We ran r2SCAN+rVV10 on a C atom (bonded to 3 H and Si; one of 2 alike) of intact adsorbed SiMe2(NMe2)2 on F-terminated monoclinic HfO2(001) (7.6 bridging F/nm²) (surface coverage 0.95 nm⁻²) (remark: one of several forms of this termination; the surface is metastable, as it has a lower form) and found that its length of the C–H bond is 1.09 Å, its length of the C–Si bond is 1.86 Å and its z − z(top heavy atom of the adsorbate-free surface) is 3.0 Å.